Calculated properties

ZnFe4Hf (F-43m, no. 216) | DFT-r2SCAN | principal EFG component V_zz at the Hf site: 0.00 ×10²¹ V/m² | principal EFG component V_zz at the Fe site: -7.91 ×10²¹ V/m² | (V_xx − V_yy)/V_zz at the Fe site: 0.00 | principal EFG component V_zz at the Zn site: 0.00 ×10²¹ V/m²
PtRhMg4Ge2 (P-6m2, no. 187) | DFT-r2SCAN | principal EFG component V_zz at the Rh site: 2.69 ×10²¹ V/m² | (V_xx − V_yy)/V_zz at the Rh site: 0.00